Within DFT (PBEsol), monoclinic Rb4S4SeTe (Cm) is found to have a bulk modulus B_0 of 18 GPa. cubic MgPdPt6 (Fm-3m) was studied in DFT (PBEsol), where its bulk modulus B_0 equals 242 GPa. tetragonal InMg2Nb (P4/mmm) was studied in hybrid DFT (HSE06), where its bulk modulus B_0 equals 85 GPa. tetragonal B2IrRhSr (I-4m2) was studied in MACE-MPA-0 (machine-learned potential), where its bulk modulus B_0 equals 96 GPa. Within PET-OMAD-S (machine-learned potential), trigonal LiRhS2 (P-3m1) is found to have a bulk modulus B_0 of 73 GPa. MgNiTh2N4 (Pmm2) was studied in DFT (PBEsol), where its bulk modulus B_0 equals 111 GPa. Ta3Mo5 (Im-3m) was studied in DFT (PBEsol), where its bulk modulus B_0 equals 256 GPa. tetragonal AlNi2SbZr2 (I-42d) was studied in DFT (PBEsol), where its bulk modulus B_0 equals 135 GPa.